DFT results

Within r²SCAN+rVV10, Tl₃RuCl₇ in Cm, #8 is found to have a distance to the next valence band of its spin of 0.26 eV.
Within r2SCAN, RbKF₃ in Imma, #74 is found to have a distance to the next valence band of its spin of 0.12 eV and a distance to the valence top of the other spin of 0.00 eV.
Within r2SCAN, MgMn2Se3 in Immm is found to have a distance to the next valence band of its spin of 0.00 eV.
Within r2SCAN, K4Sc3RuO8 in R-3m is found to have a distance to the next valence band of its spin of 0.09 eV.
Within r2SCAN, Li₃Mg₂PuO₆ in C2/m, #12 is found to have a distance to the next valence band of its spin of 0.08 eV.
C₁₆H₂₂N₈NiO₁₀ in P-1, #2 was studied in r²SCAN+rVV10, where its distance to the next valence band of its spin equals 0.13 eV and its distance to the valence top of the other spin equals 0.06 eV.
Within r²SCAN+rVV10, Li₃Sc₂PuTe₆ in C2/m, #12 is found to have a distance to the next valence band of its spin of 0.16 eV.
MgMnGaO₄ in P4₁22, #91 was studied in r²SCAN+U, where its distance to the next valence band of its spin equals 0.00 eV.
Sr3Ti5O12 in C2/c was studied in r²SCAN+U, where its distance to the next valence band of its spin equals 0.00 eV.
Within r2SCAN, Ca₃Fe₃N₅ in P-1, #2 is found to have a distance to the next valence band of its spin of 0.00 eV.
CeHO in R-3m was studied in r2SCAN, where its distance to the next valence band of its spin equals 0.02 eV.
RbTlWCl₆ in P-31c, #163 was studied in r²SCAN+U+rVV10, where its distance to the next valence band of its spin equals 0.06 eV.
FeP₂O₇ in P-1, #2 was studied in r²SCAN+U, where its distance to the next valence band of its spin equals 0.15 eV.
Ag₂CuF₄ in Cmmm, #65 was studied in r2SCAN, where its distance to the next valence band of its spin equals 0.19 eV.
TlRuBrCl₆ in P1, #1 was studied in r²SCAN+rVV10, where its distance to the next valence band of its spin equals 0.42 eV.
Cs₃Sm₃NpS₈ in R-3m, #166 was studied in r²SCAN+rVV10, where its distance to the next valence band of its spin equals 0.03 eV.
Within r²SCAN+U, Li₂VOF₄ in Cc, #9 is found to have a distance to the next valence band of its spin of 0.00 eV and a distance to the valence top of the other spin of 2.33 eV.
Within r²SCAN+U, BaFe(PO₄)F₂ in P2₁/c, #14 is found to have a distance to the next valence band of its spin of 0.00 eV.
Within r²SCAN+U, Ra₂Fe(HP₂O₇)(P₂O₇) in P1, #1 is found to have a distance to the next valence band of its spin of 0.03 eV.
Within r2SCAN, AgCrHfS₄ in P2/m, #10 is found to have a distance to the next valence band of its spin of 0.00 eV.
Ce(IO3)3 in P21/c was studied in r2SCAN, where its distance to the next valence band of its spin equals 0.00 eV.
Na2FeSe2 in Ibam was studied in r2SCAN, where its distance to the next valence band of its spin equals 0.00 eV.
RbWCl6 in C2/c was studied in r²SCAN+U+rVV10, where its distance to the next valence band of its spin equals 0.83 eV.
Tl₂WBr₆ in I4/m, #87 was studied in r²SCAN+U+rVV10, where its distance to the next valence band of its spin equals 0.08 eV.
Within r²SCAN+rVV10, Rb₂TcI₄Br₂ in C2/m, #12 is found to have a distance to the next valence band of its spin of 0.27 eV.
Within r2SCAN, NaCa₃RuO₆ in R-3c, #167 is found to have a distance to the next valence band of its spin of 0.00 eV.
Within r²SCAN+U, Ba₂FeO₃F in P4/nmm, #129 is found to have a distance to the next valence band of its spin of 0.00 eV.
Within r²SCAN+rVV10, C4H8Br2CuN2O4 in C2/c is found to have a distance to the next valence band of its spin of 0.00 eV.
Within r2SCAN, Cm6ReO12 in R-3 is found to have a distance to the next valence band of its spin of 0.37 eV.
Within r2SCAN, SrAcCuO₄ in Cmcm, #63 is found to have a distance to the next valence band of its spin of 0.22 eV.
Gd2H4Te in R-3m was studied in r2SCAN, where its distance to the next valence band of its spin equals 0.16 eV.
Na₄CeNp₃S₈ in R-3m, #166 was studied in r2SCAN, where its distance to the next valence band of its spin equals 0.14 eV and its distance to the valence top of the other spin equals 2.34 eV.